Computed values

Task: estimate the HSE06 result for In substituting for Zn in Na2ZnSnTe4 (I-4) (1 in 4).
Answer: calculated max. energy gap near EF 1.795 eV and calculated HOMO-LUMO energy gap ΔEHL 0.000 eV